Calculated properties

| Formula | Symmetry | Functional | Remark | Result | experimental value |
|---|---|---|---|---|---|
| scheelite-type barium molybdate | I4_1/a | r²SCAN | the highest polar mode's | transverse optical phonon frequency at the Γ point 816 cm⁻¹ | - |
| CaCu5-type lanthanum pentanickel | - | vdW-DF-cx | - | formation energy from the elements -0.28 eV/atom | formation enthalpy -157.8 kJ/mol, or -0.2726 eV/atom (298 K, direct reaction calorimetry) |
| hexagonal lithium nitride (Li3N) | P6/mmm | r2SCAN+rVV10 | - | lattice parameter a 3.604 Å; unit cell dimension c 3.849 Å | a = 3.658, c = 3.882 Å (hexagonal) |
| orthorhombic nickel orthovanadate (Ni3V2O8) | Cmce | r2SCANh | - | formation energy from the elements -2.12 eV/atom | - |